Computed values

crystal; space group; system; theory; remark; result
GeSi3; P-4m2, no. 115; interstitial Mn atom, an ordered alloy; r2SCAN; may be far off, from a poor partition; "Bader charge of the Mn atom in charge state +2 0.84 e; Bader charge of the Mn atom in charge state +1 0.66 e; Bader charge of the Mn atom in charge state 0 0.51 e"
anatase titania; -; Mn incorporated on the Ti sublattice; r2SCAN; this charge state isn't settled; Bader charge of the Mn atom in charge state +2 2.10 e
molybdenite (molybdenum(IV) sulfide); P63/mmc, no. 194; Mn incorporated on the Mo sublattice; r²SCAN+rVV10; -; "Bader charge of the Mn atom in charge state 0 1.07 e; Bader charge of the Mn atom in charge state -1 1.10 e; Bader charge of the Mn atom in charge state -2 1.14 e"
Si2ON2; Cmc21; Mn on Si's site; r2SCAN; -; "Bader charge of the Mn atom in charge state +1 1.82 e; Bader charge of the Mn atom in charge state 0 1.77 e; Bader charge of the Mn atom in charge state -1 1.65 e; Bader charge of the Mn atom in charge state -2 1.39 e"
Mn_W + H adatom pair in a suspended 2H-WS2 monolayer; -; -; HSE06; such sites, shapes and spins missed their lab check; "Bader charge of the Mn atom in charge state -2 1.21 e; separation between the H atom and its closest neighbour, S, for q = -2 1.35 Å; Δz of H above the outermost atomic plane (q = -2) 1.07 Å; Bader charge of the H atom in charge state -2 -0.01 e"
zinc-blende GeSi; F-43m, no. 216; Mn incorporated on the Si sublattice; r2SCAN; -; "Bader charge of the Mn atom in charge state 0 0.62 e; Bader charge of the Mn atom in charge state -1 0.64 e; Bader charge of the Mn atom in charge state -2 0.66 e"
monoclinic zirconium oxide; P21/c, no. 14; interstitial Mn atom; r2SCAN; -; "Bader charge of the Mn atom in charge state +4 1.86 e; Bader charge of the Mn atom in charge state +3 1.66 e; Bader charge of the Mn atom in charge state +2 1.32 e; Bader charge of the Mn atom in charge state -1 0.57 e; Bader charge of the Mn atom in charge state -2 0.35 e"
gallium antimonide; -; Mn incorporated on the Ga sublattice; r²SCAN+rVV10; -; "Bader charge of the Mn atom in charge state 0 0.73 e; Bader charge of the Mn atom in charge state -1 0.74 e"
(10-14) MnCl2 surface; -; top Mn atom (originally bonded to 5 Cl) carrying 2 NH3, 1.58 nm² cell; r²SCAN+rVV10; -; "atoms-in-molecules (AIM) Bader charge of Mn 1.44 e; overall QTAIM (Bader) charge of the ligands 0.14 e; displacement of the Mn atom away from the surface 0.30 Å; d_min(Mn–surface) 2.49 Å; number of bonds still linking the Mn atom to the surface 4"
3C-SiC; F-43m; Mn on C's site; r2SCAN; -; "Bader charge of the Mn atom in charge state +2 0.17 e; Bader charge of the Mn atom in charge state +1 -0.50 e; Bader charge of the Mn atom in charge state 0 -0.67 e"
hexagonal boron nitride; -; interstitial Mn atom; r²SCAN+rVV10; -; "Bader charge of the Mn atom in charge state +2 1.40 e; Bader charge of the Mn atom in charge state +1 1.00 e; Bader charge of the Mn atom in charge state 0 0.76 e; Bader charge of the Mn atom in charge state -1 0.52 e"